Computed values

We ran DFT-r2SCAN on H at the asymmetric 52.2° grain boundary (3 -4 0)/(2 -11 10) (Σ75) in fcc Cu (lowest arrangement found, 2.09 solute atoms per nm²) (remark: the solute changed the boundary's structure; may depend on the cell's size) and found that its nearest-neighbor H-Cu distance (shortest) is 1.70 Å, its average Bader partial charge on solute hydrogen atoms is -0.30 e and its avg. Voronoi volume (H solutes) is 8.2 Å^3.